At the harmonic transition-state theory on RPBE//rev-vdW-DF2 level, CH₃CH₂I* → CH₃CHI* + H* on Rh(111) (remark: only an estimate, as no saddle converged; further bonds break past the saddle) shows a log10 of the rate constant of the forward reaction in s⁻¹ at 200 °C of -3.0, a log10 of the rate constant of the forward reaction in s⁻¹ at 300 °C of -0.1, a log10 of the rate constant of the forward reaction in s⁻¹ at 400 °C of 1.9 and a log10 of the reactive sticking coefficient at 300 °C of -14.0. At the RPBE//rev-vdW-DF2 level, the reaction Al(N(CH3)2)2* → Al(N(CH3)2)* + N(CH3)2* on Al-terminated Al3Ta(110) shows a forward barrier Ea,fwd, referenced to the adsorbed reactant of 1.03 eV. At the PBEsol on r²SCAN geometries level, an extra Au atom in amorphous Ta75Si25 (relaxed from the largest voids, mean over sites) (remark: the same calculation in r2SCAN missed its lab check; a learned potential made the glass; single hops understate the barrier to diffusion) shows a lowest single-hop migration barrier of 0.81 eV and an E_sol at the TS of the minimum-barrier hop (vs. bulk Au) of 2.13 eV. At the transition-state theory on rev-vdW-DF2//r²SCAN+rVV10 level, the reaction [C6H5S]* + HfCp(NMe2)3 → NMe2* + [C6H5S]Hf(C5H5)(NMe2)2 (HfCp(NMe2)3 = (cyclopentadienyl)tris(dimethylamido)hafnium) at a full inhibitor layer of benzenethiol (bound by PhSH + NH2* → C6H5S* + NH3; 3.4 per nm²), less one molecule per cell, on amorphous Si3N4 with 4.3 NH2 and 4.3 NH per nm² (1.16 nm² cell, gas at 10 Pa) (remark: not checked against measurements; from a constrained structure, not a true saddle; its edge-sharing tetrahedra may be unusually reactive; one patch of a glass that a learned potential made; the final products' energy is unknown; the slab has a lower form; with estimated vibrations) shows a lg(r_net / s⁻¹) per site, competing pathways excluded, T = 150 °C of -46.2, a lg(r_net / s⁻¹) per site, competing pathways excluded, T = 250 °C of -38.4 and a lg(r_net / s⁻¹) per site, competing pathways excluded, T = 350 °C of -33.1. According to PBEsol ΔSCF on r²SCAN+rVV10 geometries, a Ti atom (in Cl2Ti; bonded to 2 Cl, and to 4 Mo of the surface) of the adsorbed product of the step TiCl3* → TiCl2* + Cl* (earlier: TiCl4 dissociates at its bond to Cl) on adsorbate-free Mo (110) facet (surface coverage 0.89 nm⁻²) (remark: its lab check passed, but had no case like this; its calibration, in a metal, may not carry over; the product may have lower forms; less sure for a transition metal in a compound) has a Ti 2p3/2 BE (vs. EF, one-point calibration to experiment) of 453.87 eV. According to PBEsol + Landauer transport, the C40 VSi2(0001) / 7 atomic planes of N-terminated rock-salt TiN(111) / C40 VSi2(0001) junction (listed from the bottom up, matched at 3:7:3 surface cells, strained by up to 0.6%, each crystal's close-packed rows turned from the last one's by 18° then 18°) (remark: the same calculation in r2SCAN missed its lab check on sharp joins of pure metals; an idealized interface; its magnetic state is unsure; a lower structure may exist) has a specific resistance for spin-up electrons of 10.6 fΩ m² and a spin-down specific resistance of 10.6 fΩ m². At the PBEsol on HSE06 geometries level, the (Nᵢ + Nᵢ) complex in hexagonal GaN (charge +1, spin 1/2, about C1 symmetry, nucleus: N with 1 N at 1.39 Å and 3 Ga at 1.95 to 2.05 Å, 1.39 Å from the atom with the most spin) shows an isotropic hyperfine parameter A_iso of ¹⁴N of 6.29 MHz, a nitrogen-14 anisotropic hyperfine parameter (A∥ − a)/2 of 2.99 MHz, a quadrupolar coupling constant CQ for nitrogen-14 of 3.96 MHz and a Voronoi spin population of the atom of 0.057 electrons. According to RPBE on rescaled r²SCAN geometries, a free-standing (111) nanofilm (thickness 3.07 nm) of cobalt silicide (CoSi₂) (Fm-3m, no. 225) (30-atomic-layer slab, Si-terminated on both sides, unrelaxed spacing of 0.77 Å to the subsurface Co layer, ordered F adlayer of 8.2 atoms/nm² on the top surface) (remark: not checked against measurements) has a fluorine adsorption energy ΔE_ads per adatom (referenced to ½ F₂, negative if favorable, without zero-point correction) of -3.71 eV. At the transition-state theory on HSE06-D3(BJ)//r²SCAN+rVV10 level, the reaction O-H* + Ru(EtCp)2 → O-Ru(EtCp)* + EtCpH (Ru(EtCp)2 = bis(ethylcyclopentadienyl)ruthenium) at a full inhibitor layer of bis(dimethylamino)dimethylsilane (bound by SiMe2(NMe2)2 + H* → SiC4H12N* + C2H7N; 2.0 per nm²), less one molecule per cell, on amorphous TiO2 with 4.1 OH per nm² (1.46 nm² cell, gas at 10 Pa) (remark: not checked against measurements; from a constrained structure, not a true saddle; one patch of a glass that a learned potential made; with estimated vibrations) shows a lg(r_net / s⁻¹) per site, competing pathways excluded, T = 150 °C of -15.0, a lg(r_net / s⁻¹) per site, competing pathways excluded, T = 250 °C of -11.5 and a lg(r_net / s⁻¹) per site, competing pathways excluded, T = 350 °C of -9.1. According to PBEsol on HSE06 geometries, Pt on Si's site next to interstitial F in diamond cubic Si (Fd-3m) (charge 0, spin 1/2, about Cs symmetry, nucleus: Si with 4 Si at 2.34 to 2.37 Å, 4.02 Å from the atom with the most spin, mean of 2 alike) (remark: not a gapped ground state in this method; sensitive to the k-mesh) has a Voronoi spin population of the atom of 0.019 electrons. At the GGA-PBEsol level, antimony-doped wurtzite AlN (33.3% of cation sites) (no applied stress, one SQS realization with cell contents Al₃₂Sb₁₆N₄₈, uniformly poled (one domain)) (remark: not checked against measurements; the gap is narrow, which makes responses unsure) shows an e31 piezoelectric coefficient of 0.27 C m⁻², an e15 piezoelectric coefficient of 0.07 C m⁻² and a piezoelectric modulus e31,f of a laterally clamped film of -0.11 C m⁻². According to transition-state theory on ωB97M-V//r²SCAN+rVV10, HfI4 adsorbed on a full inhibitor layer of ethanol (bound by EtOH + OH* → C2H5O* + H2O; 5.9 per nm²) on amorphous HfO₂ with 6.7×10¹⁴ OH/cm² (1.19 nm² supercell, gas pressure 10 Pa) (remark: not checked against measurements; one patch of a glass that a learned potential made; with estimated vibrations) has a log10 of the equilibrium fractional coverage of the molecular (non-dissociated) precursor state at 250 °C, ignoring its reactions of -6.5. According to r²SCAN, a Zn atom (bonded to 4 O; 3.47 Å from the defect) (the lower in coupling of 2 such) at an O vacancy (charge +2; the missing O was bonded to 4 Zn; nearest metals Zn at 2.1 Å, Zn at 2.3 Å, Zn at 2.3 Å, Zn at 2.4 Å and Zn at 2.9 Å) in amorphous Ga-Zn mixed oxide with a molar Ga-to-Zn ratio of 1:5 (remark: such values missed their lab check; a learned potential made the glass) has a ⁶⁷Zn C_Q of -17.6 MHz and a quadrupolar asymmetry parameter ηQ of 0.37. According to r²SCAN, a single N-for-O substitution in amorphous-phase InGaZnO₄ (on a host O site, original nearest neighbours Ga (1.84 Å), Ga (1.88 Å) and Zn (2.03 Å)) (remark: a learned potential made the glass; not checked against measurements, and a related check on crystals missed; a single hole may be bound too weakly; one site in one model) has an Ec − ε(+/0) of 0.80 eV, an Ec − ε(0/-) of 0.62 eV, an ε(+/0) − Ev of 0.65 eV and an ε(0/-) − Ev of 0.83 eV. At the ωB97X-D3(BJ) level, gaseous VCl3(SMe) (name: trichloro(methanethiolato)vanadium) shows a Hirshfeld atomic charge of V of 0.30 e, a per-atom Cl Hirshfeld charge of -0.12 e, a Hirshfeld charge on the methanethiolato ligand of 0.06 e, a spin population (Hirshfeld) of the vanadium atom of 1.00, a minimum Hirshfeld spin population on any Cl atom of 0.01 and a maximum Hirshfeld spin population on a single Cl atom of 0.04. At the rev-vdW-DF2 level, an ordered monolayer of the phosphonic acid C10H6F17O3P (R-PO(OH)2 → RPO3H* + ½ H2, R = 1H,1H,2H,2H-perfluorodecyl) on pristine TiN(100) (2.8 molecules/nm², 1 per cell) (remark: this kind of calculation missed its lab check; such changes were mostly too negative) shows a work function difference (coated minus uncoated) of 0.97 eV. According to r²SCAN, an O atom (bonded to 1 In and 2 Ga; 3.97 Å from the defect) at interstitial H (charge -1; as H on metal; nearest metals In at 1.9 Å, In at 1.9 Å, Ga at 2.5 Å, Ga at 2.6 Å and In at 3.2 Å) in amorphous In-Ga mixed oxide with a molar In-to-Ga ratio of 2:1 (remark: such values missed their lab check; a learned potential made the glass; usually not the lowest form at this charge; includes a lasting rearrangement of the glass) has a ¹⁷O quadrupole coupling constant (C_Q) of 5.96 MHz and a quadrupolar asymmetry parameter ηQ of 0.49. According to r²SCAN+rVV10, one Ar atom in fluorinated silicate glass (SiOF) containing 7 at.% F (Si₃₆F₈O₆₈ cell) (site of lowest insertion energy in one supercell, nearest atom of the unperturbed glass 3 Å from its center, tightest contact Ar–F 3.08 Å, thermal motion neglected) (remark: the glass is a bond-switching model) has a Bader atomic charge Q(Ar) of 0.00 e, a maximum atomic displacement of the glass of 0.08 Å and a deformation energy of the glass of 0.01 eV. At the r²SCAN+rVV10 level, Zn and Hf co-doped wurtzite AlN (16.7% and 16.7% of cation sites, respectively) ((0001) film, equibiaxial strain +3%, one SQS realization, cell contents Al₃₂Zn₈Hf₈N₄₈) shows an average Born effective charge of N perpendicular to the c axis of -2.68 e and an average Born effective charge of N along the c axis of -2.95 e. At the LAK + Landauer transport level, the 90.0° [110] (-1 1 0)/(0 0 -1) ATGB in RuAl (CsCl structure) (remark: the same calculation in r2SCAN missed its lab check on pure metals' clean boundaries; without spin, though a magnetic state lies lower) shows a resistance–area product (RA) of 2.00 fΩ m², a mean electron reflectivity seen from the (-1 1 0) grain of 73.3 %, a mean electron reflectivity seen from the (0 0 -1) grain of 71.2 % and a Landauer conductance per unit cross-sectional area of 0.3606 ×10¹⁵ S/m². At the r²SCAN level, polar orthorhombic (Pca21) ZrO2 with Zn on 3.12% of the cation sites and compensating vacancies on 1.56% of the O sites (stress-free, one quasi-random Zr31ZnO63 cell) (remark: not checked against measurements) shows a BH of 196 GPa and a Hill shear modulus, GH of 98 GPa. At the r²SCAN ΔSCF level, the (C_S + N_S) complex in 2H-MoS₂ (2H polytype, at the measured lattice, charge -1, atom: N with 1 C at 1.58 Å and 3 Mo at 2.04 Å, part of the defect) (remark: such values missed their lab check) shows a N 1s core-level binding energy shift relative to substitutional N on the S site in charge state -1 of 1.25 eV, an initial-state component of the N 1s XPS chemical shift, referenced to nitrogen substituting for sulfur in the -1 charge state of 0.92 eV and a core-hole screening contribution to the N 1s binding-energy shift with respect to substitutional N_S with charge -1 of 0.33 eV. At the non-spin-polarized r²SCAN+rVV10//rev-vdW-DF2 in VASP level, the reaction BBB* → B2* + B* on CsCl-type RuSi(110) (remark: the same calculation in rev-vdW-DF2 missed its lab check; these minima needn't be the lowest) shows a forward activation energy from the local minimum immediately preceding the transition state of 0.241 eV and a barrier of the reverse reaction from the nearest minimum on the product side of the transition state of 0.346 eV. According to HSE06-D3(BJ)//r²SCAN+rVV10, a neutral Sb atom on Ge's site in H/Ge(001)-(2×1) (1.28 nm² supercell) (remark: r2SCAN+rVV10 missed its lab check) has a segregation energy from layer 9 to layer 6, negative if favorable of -0.05 eV and a segregation energy from the ninth atomic layer to the top atomic layer, with that site's H gone to the gas as ½ H2 (negative if favourable) of -1.35 eV. According to RPBE//rev-vdW-DF2, the reaction Pt(MeCp)(CH3)3(g) + SiH2Cl2(g) → PtSi(s) + cyclo[C(CH2)CHCHCHCH](g) + 3/2 C2H4(g) + 2 H2(g) + 2 HCl(g) (remark: this method missed its lab check, putting depositions too far uphill) has a ΔE_rxn (electronic) of 1.47 eV, a Gibbs reaction energy at 200 °C, all gases at 1 bar each of -1.75 eV, a Gibbs reaction energy at 300 °C, all gases at 1 bar each of -2.31 eV and a Gibbs reaction energy at 400 °C, all gases at 1 bar each of -2.87 eV. According to GGA-PBEsol, the polar Pca2₁ phase of ZrO₂ with 6.25 cat.% Si and 6.25 cat.% Ce (σ = 0, Zr₂₈Si₂Ce₂O₆₄ SQS (one configuration), monodomain, direction 1 = longest axis, direction 3 = +P defined from the fluorite structure) (remark: not checked against measurements) has an e33 piezoelectric coefficient of -1.75 C m⁻², an e31 piezoelectric coefficient of -1.86 C m⁻², an e32 piezoelectric coefficient of -1.91 C m⁻², an e15 piezoelectric coefficient of -0.24 C m⁻² and an e24 piezoelectric coefficient of 1.39 C m⁻². At the ωB97M-V//ωB97X-D3(BJ) level, the gas-phase dissociation MoOCl(NEt2)⁺ → MoCl(NEt2)⁺ (rearranged) + O (remark: not checked against measurements) shows a 0 K dissociation energy of 5.70 eV. According to CCSD(T)//ωB97X-D3(BJ), the gas-phase dissociation ZrMe(OMe) → ZrMe + OCH3 (remark: not checked against measurements; a ground state's spin is unsure; spin-contaminated) has a bond dissociation energy D_0 of 4.98 eV. According to PBE0-D3(BJ)//ωB97X-D3(BJ), the gas-phase dissociation Si(NMe2)3(OH) → Si(NMe2)2(OH) + NMe2 (remark: not checked against measurements) has a bond dissociation energy D_0 of 4.04 eV. At the r²SCAN-D4//ωB97X-D3(BJ) level, the reaction VOF₃(g) + e⁻ → VF₃⁺(g) + O⁻(g) + e⁻ (remark: not checked against measurements) shows a thermochemical threshold at 0 K of 14.44 eV. At the HSE06 ΔSCF on r²SCAN geometries level, a hydroxyl's O at interstitial H (charge -1; with two electrons trapped on metals) in non-crystalline In–Ga–Zn oxide with [In]:[Ga]:[Zn] = 1:2:1 (remark: a learned potential made the glass; without the cell's charged background, about 0.2 eV higher per unit of positive charge; some sites may ionize in a larger cell; most sites include a lasting rearrangement of the glass; most sites are probably less stable than at charge +1) shows an O 1s BE shift vs. the defect-free film's O mean (average of 16 sites) of 0.97 eV, an Eb(O 1s, lowest of 16 sites) − Eb(O 1s, defect-free film mean) of -0.14 eV, a highest of 16 site-resolved oxygen 1s binding-energy shifts, with the oxygen mean in the defect-free film taken as zero of 1.96 eV, a ΔEB(O 1s) averaged over the 3 sites with a first coordination shell of 1 Ga and 1 Zn, measured from the mean O value in the film without defects of 0.90 eV and a ΔEB(O 1s) averaged over the 5 sites with a first coordination shell of 1 In and 1 Ga, measured from the mean O value in the film without defects of 0.74 eV. At the HSE06 on r²SCAN geometries level, copper interstitial in amorphous GeSe (charge: 0, configurational average over supercells) (remark: not checked against measurements; a learned potential made the glass; charge or spin leaves the guest in some cells) shows a diffusion barrier for 10 Å of travel starting at the global-minimum site of 0.77 eV.